First-principles data

Compound	Theory	Remark	Calculated Tauc gap [eV]	Refractive index at 633 nm
amorphous Si₀.₅₃B₀.₄₇O₀.₇₇N₀.₆₆	r2SCAN with HSE06's shift	a learned potential made the glass	4.962	1.691